Task: estimate the LDA result for MgCa2NAs (P4/mmm, no. 123).
Answer: formation energy -1.3 eV atom⁻¹

Task: estimate the LDA result for TiGe (P213, no. 198).
Answer: formation energy -0.5 eV atom⁻¹

Task: estimate the SevenNet-0 (machine-learned potential) result for WTa5CN5 (P3m1, no. 156).
Answer: formation energy -0.7 eV atom⁻¹

Task: estimate the r2SCAN+SOC result for NbV3N4 (I4/mmm, no. 139).
Answer: formation energy -1.1 eV atom⁻¹

Task: estimate the WC result for SnBaSc2O6 (R3, no. 146) (remark: doubtful: it includes the strain energy of another functional's geometry).
Answer: formation energy -2.9 eV atom⁻¹

Q: What does PBEsol give for WIn2PO8 (Cmmm)?
A: The formation energy is -1.8 eV atom⁻¹.

Q: What does rVV10 give for GaAlTe3 (Cmc21, no. 36)?
A: The formation energy is -0.3 eV atom⁻¹.

Q: What does AM05 give for Sn3PdLa2 (Cm, no. 8) (remark: doubtful: it includes the strain energy of another functional's geometry)?
A: The formation energy is -0.8 eV atom⁻¹.

Q: What does rVV10 give for Bi4Te4SeS (P2/m, no. 10)?
A: The formation energy is -0.3 eV atom⁻¹.

Q: What does LDA give for Ta3NaRb2O9 (P-3m1, no. 164)?
A: The formation energy is -3.0 eV atom⁻¹.

Q: What does PBEsol give for CuSi2P3 (Imm2, no. 44)?
A: The formation energy is -0.2 eV atom⁻¹.

Q: What does PBEsol give for W2P (I4/mcm, no. 140)?
A: The formation energy is -0.1 eV atom⁻¹.